When tetragonal RbK2OsO4 in I-4m2, no. 119 is calculated with HSE06, the magnetic moment is 0.12 μB per atom.
We ran r²SCAN on a (110) slab of cubic Mn2FeSn in F-43m, no. 216 (d_slab = 8.4 Å) and found that its magnetic moment is 2.57 μB per atom.
When an atomically thin sheet of β-H2CoO2 (3L) is calculated with rev-vdW-DF2, the magnetic moment is 0.60 μB per atom.
We ran PBEsol on the (100) surface of FeCo4Ge in C2/m (14.9 Å film) and found that its magnetic moment is 1.31 μB per atom.
When tetragonal Fe2Rh3Au3Al4 in I4/mmm, no. 139 is calculated with PBEsol, the magnetic moment is 0.53 μB per atom.
We ran optPBE-vdW on a (001) slab of monoclinic VSiO3 in C2/c, no. 15 (d_slab = 9.9 Å) (remark: not the ground state) and found that its magnetic moment is 0.50 μB per atom.
When trigonal SrRuFeO6 in P312, no. 149 is calculated with HLE17 (remark: doubtful), the magnetic moment is 0.00 μB per atom.
We ran rev-vdW-DF2 on monoclinic NbCr2S6 in C2/m, no. 12 and found that its magnetic moment is 0.52 μB per atom.
We ran r²SCAN on a (10-11) slab of rhombohedral Ni in R-3m, no. 166 (d_slab = 10.5 Å) and found that its magnetic moment is 0.77 μB per atom.
We ran PBEsol+U+SOC on cubic Rb2CdNiF6 in Fm-3m, no. 225 (remark: not the ground state) and found that its magnetic moment is 0.20 μB per atom.
When trigonal Rb2LiCrBr6 in P-3m1, no. 164 is calculated with r2SCAN+rVV10, the magnetic moment is 0.30 μB per atom.
When a (100) slab of tetragonal USiSe in I4/mmm, no. 139 (d_slab = 7.7 Å) is calculated with LDA, the magnetic moment is 0.58 μB per atom.